DFT results

Calculations on monoclinic Na$_{3}$Sc(BO$_{3}$)$_{2}$ in P2$_{1}$/c with DFT (r2SCAN) yield a highest polar LO phonon frequency of 1405 cm-1.

Calculations on holes in monoclinic ScGeF$_{7}$ in P2$_{1}$/m with r2SCAN+SOC (remark: The holes are so heavy that they may hop rather than move in bands, which the calculation assumes) yield a Seebeck coefficient (1e+18 cm⁻³ doping, 900 K) of 840 uV/K, a Seebeck coefficient (1e+19 cm⁻³ doping, 900 K) of 641 uV/K, a Seebeck coefficient (1e+20 cm⁻³ doping, 900 K) of 443 uV/K and a Seebeck coefficient (1e+21 cm⁻³ doping, 900 K) of 248 uV/K.

Calculations on rhombohedral Tl$_{3}$SbS$_{3}$ in R3m with r2SCAN+rVV10 yield a ΔE$_{f}$ of -0.4 eV atom⁻¹.

Calculations on monoclinic AuRhS$_{2}$ in C2/c with DFT (r2SCAN) (remark: without LO-TO splitting) yield a highest-frequency Γ mode without LO–TO splitting of 409 cm-1.

With DFT (r2SCAN), we obtain for orthorhombic K$_{2}$ZnSi$_{2}$O$_{6}$ in C222$_{1}$ (T = 600 K) a lattice contribution to the thermal conductivity of 1.1 W/mK, an isotopically pure κ$_{ph}$ of 1.1 W/mK, a lattice thermal conductivity κ$_{L}$ for 100 nm grains of 1.0 W/mK, a phonon thermal diffusivity D$_{ph}$ of 0.41 mm²/s, an isochoric heat capacity per unit volume of 2.59 MJ/(m³ K) and a heat-capacity-weighted relative anharmonic linewidth (% of phonon frequency) of 7.7.

Calculations on tetragonal Zr$_{3}$Pd$_{4}$Bi$_{2}$Sb$_{2}$ in I$\bar{4}$2m with DFT (r2SCAN) yield a 1D u$_{rms}$(Zr) at 0 K of 0.036 angstrom, a 1D u$_{rms}$(Pd) at 0 K of 0.037 angstrom, a 1D u$_{rms}$(Bi) at 0 K of 0.031 angstrom and a 1D u$_{rms}$(Sb) at 0 K of 0.036 angstrom.

Calculations on Ba3Al2F12 in Pnnm with DFT (r2SCAN) yield an avg. on-site spring constant k of Ba of 97 N/m, an avg. on-site spring constant k of Al of 412 N/m and an avg. on-site spring constant k of F of 126 N/m.

With r2SCAN+U, we obtain for CaMnP2O7 in P-1 (at 300 K) a lattice contribution to the thermal conductivity of 2.3 W/mK, an isotopically pure κ$_{ph}$ of 2.3 W/mK, a lattice thermal conductivity κ$_{L}$ for 100 nm grains of 2.0 W/mK, a phonon thermal diffusivity D$_{ph}$ of 0.98 mm²/s, an isochoric heat capacity per unit volume of 2.34 MJ/(m³ K) and a heat-capacity-weighted relative anharmonic linewidth (% of phonon frequency) of 3.0.

Calculations on holes in monoclinic SrAs$_{3}$ in C2/m with r2SCAN+SOC (remark: The undoped crystal's own electrons and holes change the coefficient by 10 μV/K or more up to 10²⁰ per cm³ at 300 K, up to 10²⁰ at 600 K and up to 10²⁰ at 900 K, and the second set's often at heavier doping and lower temperature too. Those values, of which some even have their sign reversed, hang on the overlap, and on giving electrons and holes the same relaxation time. r2SCAN can close a real gap) yield a Seebeck coefficient (1e+18 cm⁻³ doping, 600 K) of 7 uV/K, a Seebeck coefficient (1e+19 cm⁻³ doping, 600 K) of 9 uV/K, a Seebeck coefficient (1e+20 cm⁻³ doping, 600 K) of 30 uV/K and a Seebeck coefficient (1e+21 cm⁻³ doping, 600 K) of 24 uV/K.

With r2SCAN+U, we obtain for FeIn(AsO4)2 in I-4m2 (at 600 K) a frequency at 50% cumulative lattice thermal conductivity of 82 cm-1 and a frequency at 90% cumulative lattice thermal conductivity of 284 cm-1.

With r2SCAN+SOC, we obtain for InSiS3 in P-31m an intrinsic carrier concentration n$_{i}$ at T = 900 K of 2.8e+15 cm^-3.

With r2SCAN+SOC, we obtain for electrons in trigonal BaAg$_{2}$S$_{2}$ in P$\bar{3}$m1 a Seebeck coefficient (1e+18 cm⁻³ doping, 900 K) of -446 uV/K, a Seebeck coefficient (1e+19 cm⁻³ doping, 900 K) of -254 uV/K and a Seebeck coefficient (1e+20 cm⁻³ doping, 900 K) of -100 uV/K.